Simulation summary

Crystal	Space group	Method	Remark	Result
In2CoNiSb2	R3m, no. 160	MACE-MPA-0 (machine-learned potential)	-	bulk modulus 75 GPa
TiRhCoPb	F-43m, no. 216	SevenNet-0 (machine-learned potential)	not the ground state; without LO-TO splitting	highest zone-center phonon 158 cm-1